Simulation summary

transition-state theory on optB88-vdW//r2SCAN+rVV10 gives MoCl5 adsorbed on a full inhibitor layer of (dimethylamino)dimethyl(octyl)silane (bound by SiMe2(nOct)(NMe2) + H* → SiC10H23* + C2H7N; 2.8 per nm²) on a-SiO2 slab with 4.1 surface OH per nm² (at a gas pressure of 10 Pa, in a 1.45 nm² simulation cell) (remark: not checked against measurements; one patch of a glass that a learned potential made; the slab has a lower form; with estimated vibrations) a log10(θ) at adsorption-desorption equilibrium for the intact molecule, 400 °C, reactions ignored of -5.0.
transition-state theory on optB88-vdW//r2SCAN+rVV10 predicts that the reaction MoCl5 → MoCl4* + Cl* at a full inhibitor layer of aniline (bound by aniline → C6H6N* + ½ H2; 3.9 per nm²) on clean Cu(100) (at a gas pressure of 10 Pa, in a 1.01 nm² simulation cell) (remark: not checked against measurements; from a constrained structure, not a true saddle; the adsorbed precursor is ionized, so this holds only at about one per cell; the inhibitors move aside, over an unknown barrier; the product can fall back, so it assumes a further step that takes 1 s; the top may be a constrained point on the way into the layer; with estimated vibrations) has a log10 of the site-normalized net reaction rate in s⁻¹ at 250 °C, with competing channels neglected of -4.2, a log10 of the site-normalized net reaction rate in s⁻¹ at 400 °C, with competing channels neglected of -3.4 and a log10 of the site-normalized net reaction rate in s⁻¹ at 550 °C, with competing channels neglected of -4.5.
transition-state theory on ωB97M-V//r2SCAN+rVV10 gives the reaction O-[C3H9Si]* + Hf(NMe2)4 → O-Hf(NMe2)3* + [C3H9Si]NMe2 (Hf(NMe2)4 = tetrakis(dimethylamido)hafnium) at a full inhibitor layer of (dimethylamino)trimethylsilane (bound by SiMe3(NMe2) + H* → SiC3H9* + C2H7N; 3.4 per nm²) on Si(100)-(2×1) surface with one OH and one H per dimer and all OH groups aligned on one side of the row (at a gas pressure of 10 Pa, in a 1.18 nm² simulation cell) (remark: not checked against measurements; from a constrained structure, not a true saddle; the final products' energy is unknown; with estimated vibrations) a log10 of the site-normalized net reaction rate in s⁻¹ at 150 °C, with competing channels neglected of -46.1, a log10 of the site-normalized net reaction rate in s⁻¹ at 250 °C, with competing channels neglected of -38.3 and a log10 of the site-normalized net reaction rate in s⁻¹ at 350 °C, with competing channels neglected of -33.0.
rev-vdW-DF2//r2SCAN+rVV10 gives tricarbonyl(cycloheptatriene)molybdenum adsorbed on a full inhibitor layer of ethanol (bound by EtOH → C2H5O* + ½ H2; 6.7 per nm²) on bare W(110) (1.48 nm² cell) (remark: not checked against measurements) an E_ads of the molecule (negative = bound) of -0.52 eV.